formula  space group  system  theory  result
MgPb3O4  I4mm  -  rev-vdW-DF2  maximum zone-centre phonon frequency ω$_{max}$ of the modelled cell 527.6 1/cm
NiPt$_{7}$GeSi$_{7}$  Pm  -  PET-OMat-S (machine-learned potential)  maximum zone-centre phonon frequency ω$_{max}$ of the modelled cell 412.9 1/cm; energy relative to the composition-weighted average of Ni$_{8}$GeSi$_{7}$ and Pt$_{8}$GeSi$_{7}$ in their Pm forms 4.897 meV/atom
Ge1 Hf1 O10 W2  Pmm2, #25  -  PET-OMat-S (machine-learned potential)  maximum zone-centre phonon frequency ω$_{max}$ of the modelled cell 935.2 1/cm
Hg2TeSe  P-4m2  -  PBEsol  maximum zone-centre phonon frequency ω$_{max}$ of the modelled cell 160.2 1/cm; energy relative to the composition-weighted average of HgTe and HgSe in their F$\bar{4}$3m forms 10.46 meV/atom
BaSr$_{3}$In$_{2}$Ta$_{2}$O$_{12}$  I4mm  -  MACE-MPA-0 (machine-learned potential)  maximum zone-centre phonon frequency ω$_{max}$ of the modelled cell 805.9 1/cm
HfTi$_{3}$Si$_{2}$Ge$_{2}$  Fmmm  -  PET-OMat-S (machine-learned potential)  maximum zone-centre phonon frequency ω$_{max}$ of the modelled cell 364.0 1/cm; energy relative to the composition-weighted average of Ti$_{2}$SiGe and Hf$_{2}$SiGe in their Pmmm forms 17.45 meV/atom
TlAgAl$_{2}$F$_{8}$  I4/mmm  -  SevenNet-l3i5 (machine-learned potential)  maximum zone-centre phonon frequency ω$_{max}$ of the modelled cell 667.7 1/cm
ZnHg$_{3}$Te$_{4}$  P$\bar{4}$3m  -  MACE-MPA-0 (machine-learned potential)  maximum zone-centre phonon frequency ω$_{max}$ of the modelled cell 143.1 1/cm; energy relative to the composition-weighted average of HgTe and ZnTe in their F$\bar{4}$3m forms 8.599 meV/atom
N-phase sodium niobate  -  -  PBEsol  maximum zone-centre phonon frequency ω$_{max}$ of the modelled cell 903.8 1/cm
CdMg$_{3}$Te$_{4}$  Pm  -  r²SCAN+D3(BJ)  maximum zone-centre phonon frequency ω$_{max}$ of the modelled cell 273.0 1/cm
Sr$_{2}$HfTiO$_{6}$  I4/m  -  PBEsol  maximum zone-centre phonon frequency ω$_{max}$ of the modelled cell 822.4 1/cm
Ga$_{6}$Te$_{2}$SeS$_{3}$  -  two-dimensional (2D) nanosheet  r2SCAN  maximum zone-centre phonon frequency ω$_{max}$ of the modelled cell 329.7 1/cm
CuAu-ordered Ga$_{2}$PAs  P$\bar{4}$m2  -  GFN1-xTB (tight binding)  maximum zone-centre phonon frequency ω$_{max}$ of the modelled cell 313.4 1/cm
NaLiH$_{2}$  P4/mmm  -  PBE+D3(BJ)  maximum zone-centre phonon frequency ω$_{max}$ of the modelled cell 1079 1/cm; energy relative to the composition-weighted average of NaH and LiH in their Fm$\bar{3}$m forms 74.47 meV/atom
Zn$_{3}$CdTe$_{4}$  P$\bar{4}$3m  -  LDA  maximum zone-centre phonon frequency ω$_{max}$ of the modelled cell 184.6 1/cm; energy relative to the composition-weighted average of CdTe and ZnTe in their F$\bar{4}$3m forms 10.03 meV/atom
Al2SbAs  P-4m2  -  SevenNet-0 (machine-learned potential)  maximum zone-centre phonon frequency ω$_{max}$ of the modelled cell 322.4 1/cm; energy relative to the composition-weighted average of AlAs and AlSb in their F$\bar{4}$3m forms 17.55 meV/atom
tiemannite (mercury selenide)  -  -  r2SCAN  maximum zone-centre phonon frequency ω$_{max}$ of the modelled cell 164.9 1/cm
B1 lithium bromide  -  -  PBEsol  maximum zone-centre phonon frequency ω$_{max}$ of the modelled cell 204.7 1/cm
Ta$_{2}$GaAg$_{5}$  P$\bar{4}$m2  -  MACE-MPA-0 (machine-learned potential)  maximum zone-centre phonon frequency ω$_{max}$ of the modelled cell 177.8 1/cm
Cu$_{2}$AlGaS$_{4}$  I$\bar{4}$  -  PBE  maximum zone-centre phonon frequency ω$_{max}$ of the modelled cell 417.6 1/cm; energy relative to the composition-weighted average of CuAlS$_{2}$ and CuGaS$_{2}$ in their I$\bar{4}$2d forms 1.439 meV/atom
Al$_{4}$GaP$_{4}$Sb  Cm  -  GFN1-xTB (tight binding)  maximum zone-centre phonon frequency ω$_{max}$ of the modelled cell 427.8 1/cm; energy relative to the composition-weighted average of Ga$_{5}$P$_{4}$Sb and Al$_{5}$P$_{4}$Sb in their Imm2 forms -28.46 meV/atom
AlGaSeS  -  two-dimensional (2D) nanosheet  PBEsol  maximum zone-centre phonon frequency ω$_{max}$ of the modelled cell 436.9 1/cm; enthalpy of mixing from the two-dimensional end members Ga$_{2}$SeS and Al$_{2}$SeS of the same structure type -27.51 meV/atom
CdZn5S2O4  P3m1  -  LDA  maximum zone-centre phonon frequency ω$_{max}$ of the modelled cell 548.1 1/cm; energy relative to the composition-weighted average of CdZn$_{5}$O$_{6}$ and CdZn$_{5}$S$_{6}$ in their P3m1 forms 112.7 meV/atom
MgZnO$_{2}$  P4/mmm  -  PBE  maximum zone-centre phonon frequency ω$_{max}$ of the modelled cell 480.8 1/cm; energy relative to the composition-weighted average of MgO and ZnO in their Fm$\bar{3}$m forms -5.356 meV/atom